Computed values

SiC3 (space group R3m), under -0.75% of biaxial strain in the (0001) plane ({111} on the underlying cubic axes) by DFT (PBEsol) -> computed widest gap near the Fermi level 1.174 eV, computed gap between filled and empty levels 1.174 eV
Ga6Al2PAs7 (space group P3m1), Zn substituting for Ga (site 6 of 6), 1 in 18 by DFT (PBEsol) -> computed widest gap near the Fermi level 0.556 eV, computed gap between filled and empty levels 0.000 eV